DFT results

Si(100)-(2×1) with Br-saturated dimers (1 Br on each dimer Si), recoil ejection of SiBr from the surface, SiBr group with 3 Si–Si bonds to the solid and its Si at 2.10 Å below the outermost atom, launched as a whole with 17.36 eV along the outward normal, 1.18 nm² surface cell, T = 0 K, single trajectory; r2SCAN molecular dynamics; SiBr kinetic energy perpendicular to the surface at 77.09 fs: 8.54 eV; SiBr kinetic energy perpendicular to the surface at 90.5 fs: 8.20 eV; SiBr kinetic energy perpendicular to the surface at 103.54 fs: 8.04 eV